With ωB97X-D3(BJ), we obtain for the gas-phase oxidative addition of CH3CH2I to CuI to form Cu(C2H5)I2 (remark: a species has a lower, rearranged form; the path may end in a higher isomer of the product; a species is a high-lying triplet, not what would really form) a q(Cu) (Hirshfeld, product) of 0.32 e.